First-principles data

Within HSE, the Ca4 O9 Ta2 (10-2) surface [#14] (outermost layer CaO, subsurface 2 O, from the bulk band edges) is found to have an electron affinity (EA) of 0.77 eV.

Within HSE, the double perovskite Ca2AlTaO6 (10-1) surface (outermost layer 2 O, subsurface O, from the bulk band edges) is found to have an electron affinity (EA) of 1.76 eV.

the kotoite-type cobalt(II) orthoborate (010) surface (outermost layer O, subsurface half a plane of B, 2 O and 3 Co, from the bulk band edges) was studied in HSE, where its electron affinity (EA) equals 4.35 eV.

the As2 Ca4 S1 (101) surface [#122] (outermost layer half a plane of As, subsurface CaS, from the bulk band edges) was studied in r²SCAN, where its electron affinity (EA) equals 2.03 eV.

the Ge2 Na2 O7 Zr1 (1-10) surface [#2] (outermost layer O, subsurface O and Na, from the bulk band edges) was studied in r²SCAN, where its electron affinity (EA) equals 2.23 eV.

The (100) surface of pyrite-type RuS2 [Pa-3] (ending in S over Ru, from the bulk band edges) was studied in r²SCAN, where its electron affinity (EA) equals 4.54 eV.

Within r²SCAN, the (110) surface of GaAlN2 [Pmc21] (ending in GaAlN2 over GaAlN2, from the bulk band edges) is found to have an electron affinity (EA) of 2.58 eV.

the K4 Mg1 O12 W3 (010) surface [#2] (outermost layer O, subsurface K, from the bulk band edges) was studied in r²SCAN, where its electron affinity (EA) equals 0.80 eV.

Within r²SCAN, the (100) surface of Ge5Si11 [Cm] (ending in GeSi3 over GeSi3, GeSi3, GeSi3 and GeSi3, from the bulk band edges) is found to have an electron affinity (EA) of 4.17 eV.

The (010) surface of Ba2AlS4 [P-1] (ending in Ba over Ba and 3 S, from the bulk band edges) was studied in r²SCAN+rVV10, where its electron affinity (EA) equals 2.42 eV.

the wurtzite-kesterite CZSiS (010) surface (outermost layer CuZnS2, subsurface SiS, from the bulk band edges) was studied in r²SCAN, where its electron affinity (EA) equals 3.25 eV.

Within HSE, the Al1 Ca2 O6 Sb1 (010) surface [#14] (outermost layer 2 O, subsurface Ca, from the bulk band edges) is found to have an electron affinity (EA) of 2.81 eV.